Calculated properties

According to GGA-PBE, InScYN3 [P3m1, #156] (applied [11-20]–[0001] shear of +2.4%) (remark: without LO-TO splitting) has an ω_max(Γ) of 574 cm⁻¹.
At the GGA-PBE level, BaSrTi2O6 [Amm2] (+4.5% biaxial strain in the (001) plane) shows a maximum distance from Ba to its first-shell neighbors of 3.004 Å and a strain along the (001) plane normal of -1.894 %.
At the r²SCAN level, AlGa3PAs3 [Cm, #8] shows a calculated lowest direct band-gap energy E_dir of 1.135 eV.
According to PBE+U, Ca3IrNiO7 [I4mm] has a unit-cell parameter a of 3.788 Å and a unit cell dimension c of 20.89 Å.